First-principles data

According to r2SCAN+rVV10, rhombohedral NbSn2S3Se3 (space group R3) has a reflectance at 589 nm of 28.35 %, a refractive index at 589 nm of 2.851, an extinction coefficient at 589 nm of 1.042, a refractive index at 193 nm of 1.953 and an extinction coefficient at 193 nm of 2.247.
According to r2SCAN, tetragonal Nb4Fe5Ge (space group P4/mmm) has a density of 8.320 g/cm³, a mean distance to the nearest neighbour of 2.643 Å, a lattice constant a of 3.138 Å, a lattice constant c of 14.67 Å and a mean distance from the Nb site to its 8 nearest neighbours of 2.685 Å.
At the SevenNet-0 (machine-learned potential) level, triclinic CdAuF5 (space group P-1) shows a lowest optical phonon at the zone centre (negative if imaginary) of 53.59 cm⁻¹.
At the r2SCAN+D3(BJ) level, cinnabar-type HgSe (shear strain of +2.4% between the [11-20] and [1-100] directions) shows an onset of strong absorption (10 per μm) of 2.262 eV, a reflectance at 589 nm of 36.78 %, a refractive index at 589 nm of 4.073, an extinction coefficient at 589 nm of 0.194, a refractive index at 193 nm of 1.088 and an extinction coefficient at 193 nm of 1.741. In the lab, unstrained HgSe (F-43m) shows a refractive index of 3.46 (at 589 nm).
According to PBEsol, trigonal CaEu2Al6Ge6 (space group P-31m) (biaxial ε_∥ = -4.5%, (0001) plane) has a lattice constant a of 6.942 Å, a lattice constant c of 7.205 Å, a density of 5.201 g/cm³, a mean distance to the nearest neighbour of 2.564 Å, a shortest distance from Al to its first shell of neighbours of 2.461 Å and a longest distance from Al to its first shell of neighbours of 2.627 Å.
At the rSCAN level, hexagonal PtTe (space group P6_3/mmc) shows an energy of formation of -0.18 eV/atom.
At the PBEsol level, Fe2Co7Pt3 (space group Cm) shows a volume of 11.9 Å³/atom.
At the r2SCAN level, tetragonal MgIn2 (space group I4/mmm) (+4.5% axial strain in the [110] direction) shows a lowest optical phonon at the zone centre (negative if imaginary) of 35.10 cm⁻¹.
At the PBEsol+D3(BJ) level, tetragonal Li2CdSnS4 (space group I-42m) shows an elastic constant C13 of 37.57 GPa, an elastic constant C33 of 48.07 GPa, an elastic constant C44 of 19.57 GPa, a Poisson's ratio (Hill average) of 0.351, a longitudinal speed of sound in a polycrystal of 4.246 km/s and a transverse speed of sound in a polycrystal of 2.036 km/s.
At the PBEsol level, orthorhombic LuMnAl (space group Imma) shows a density of states within about 0.2 eV of the Fermi level of 0.939 states/eV per atom and a largest spin moment on one atom of 2.310 μB.
According to PBEsol+DMFT, rhombohedral Pd3TeSe5 (space group R3) (at the lattice parameters of Pt3TeSe5) has a largest lasting moment of a d shell in the paramagnet of 0.027 μB, a largest instantaneous moment of a d shell of 0.938 μB and a mass enhancement of the quasiparticles of 1.035.
According to HSE06, hexagonal Sc5Ge3 (space group P6_3/mcm) (+2.4% axial strain in the [1-100] direction) has a density of states within about 0.4 eV of the Fermi level of 0.428 states/eV per atom, an energy relative to the unstrained cell of 6.906 meV/atom and a uniaxial stress, positive in tension of 4.497 GPa.